[PBEsol+D3] Mg3Cd3SSe5 (Cm) (remark: doubtful: it includes the strain energy of another functional's geometry): energy of mixing from Cd6SSe5 and Mg6SSe5 in the P31m structure = 8.070 meV/atom